Simulation summary

| compound | system | method | remark | result |
|---|---|---|---|---|
| monoclinic (P21/c) HfO2 with C on 12.5% of the cation sites | stress-free, one quasi-random Hf28C4O64 cell | r²SCAN+rVV10 | - | average Bader charge of C 2.36 e; average Bader charge of Hf 2.72 e; average Bader charge of O -1.34 e |
| glassy TaC | without spin | DFT (r2SCAN) | a learned potential made the glass | mean Bader charge of C -1.66 e; mean Bader charge of Ta 1.66 e |